We ran r2SCAN+rVV10 on initially clean GaAs(110) with 0.7 adsorbed HCl molecules per nm² (surface unit cell of 1.35 nm²) (remark: from a provisional projection) and found that its mean H-As ICOHP (added H bonded to 1 As) is -6.02 eV and its mean H-As bond order ICOBI (added H bonded to 1 As) is 0.95.